First-principles data

At the DFT (r2SCAN) level, CsYIr4Ge2Si2 [P4/mmm] shows a compression modulus of 74 GPa.
According to DFT (r2SCAN), monoclinic F<sub>5</sub>SbSn [Cc] has a mass per unit volume of 4.68 g/cm3, an energy above the convex hull of competing phases of 33 meV/atom and a cohesive energy per atom of 3.88 eV per atom.
According to DFT-PBEsol, tetragonal SiTiZr [I4/mmm] has a mass per unit volume of 5.42 g/cm3, an energy above the convex hull of competing phases of 25 meV/atom and a total DOS at the Fermi energy of 0.88 per eV per atom.
According to DFT-PBEsol, Zr3O3N2 [P-1] has a volume per atom of 14.1 Å3/atom.